First-principles data

Formula; Symmetry; Method; States at the Fermi level [per eV per atom]
MgPtGa₅; P4/mmm; r²SCAN; 0.32